Computed values

Q: What does PET-OMat-S (machine-learned potential) give for Np2Te5 [P4_2/nmc, tetragonal]?
A: The formation energy is -0.60 eV per atom.

Q: What does PET-MAD-S 1.6 (machine-learned potential) give for SeSn2 [P6_3/mmc, hexagonal]?
A: The formation energy is 0.02 eV per atom.